Computed values

r2SCAN+U gives CuHfF6 (space group C2/m) a field gradient Vzz (Cu) of 31.8 ×10²¹ V/m², a field gradient's asymmetry (Cu) of 0.15, a quadrupole coupling size (Cu) of 169 MHz, a highest NQR line (Cu) of 85.0 MHz, a field gradient Vzz (Hf) of 12.7 ×10²¹ V/m² and a field gradient's asymmetry (Hf) of 0.22.

r2SCAN+rVV10 predicts that NaDySe2 (space group R-3m) has a field gradient Vzz (Na) of -0.095 ×10²¹ V/m², a field gradient's asymmetry (Na) of 0.00, a quadrupole coupling size (Na) of 0.240 MHz, a highest NQR line (Na) of 0.120 MHz, a field gradient Vzz (Se) of -0.01 ×10²¹ V/m² and a field gradient's asymmetry (Se) of 0.00.

r²SCAN gives rhombohedral Sc8C3NSe3 (space group R-3m, No. 166) a field gradient Vzz (C) of 0.31 ×10²¹ V/m², a field gradient's asymmetry (C) of 0.48, a field gradient Vzz (N) of -0.11 ×10²¹ V/m², a field gradient's asymmetry (N) of 0.00, a quadrupole coupling size (N) of 0.055 MHz and a highest NQR line (N) of 0.041 MHz.

r²SCAN predicts that tetragonal ScZrGe (space group I4/mmm, No. 139) has a field gradient Vzz (Sc) of -3.66 ×10²¹ V/m², a field gradient's asymmetry (Sc) of 0.37, a quadrupole coupling size (Sc) of 19.5 MHz, a highest NQR line (Sc) of 4.12 MHz, a field gradient Vzz (Zr) of -6.58 ×10²¹ V/m² and a field gradient's asymmetry (Zr) of 0.00.

r²SCAN predicts that Ca3V2O3S4 (space group P63) has a field gradient Vzz (Ca) of 2.58 ×10²¹ V/m², a field gradient's asymmetry (Ca) of 0.28, a quadrupole coupling size (Ca) of 2.54 MHz, a highest NQR line (Ca) of 0.541 MHz, a field gradient Vzz (O) of -2.17 ×10²¹ V/m² and a field gradient's asymmetry (O) of 0.67.

r2SCAN+rVV10 gives triclinic C20H40CuN6O8 (space group P-1, No. 2) a field gradient Vzz (Cu) of -10.4 ×10²¹ V/m², a field gradient's asymmetry (Cu) of 0.13, a quadrupole coupling size (Cu) of 55.5 MHz and a highest NQR line (Cu) of 27.8 MHz.

r2SCAN+rVV10 gives monoclinic K2PdBr4Cl2 (space group C2/m, No. 12) a field gradient Vzz (K) of -0.56 ×10²¹ V/m², a field gradient's asymmetry (K) of 0.02, a quadrupole coupling size (K) of 0.823 MHz, a highest NQR line (K) of 0.412 MHz, a field gradient Vzz (Br) of 54.7 ×10²¹ V/m² and a field gradient's asymmetry (Br) of 0.03.

r²SCAN gives tetragonal BaLa2Zn (space group P4/mmm, No. 123) a field gradient Vzz (Ba) of -8.31 ×10²¹ V/m², a field gradient's asymmetry (Ba) of 0.00, a quadrupole coupling size (Ba) of 47.4 MHz, a highest NQR line (Ba) of 23.7 MHz, a field gradient Vzz (La) of 9.00 ×10²¹ V/m² and a field gradient's asymmetry (La) of 0.00.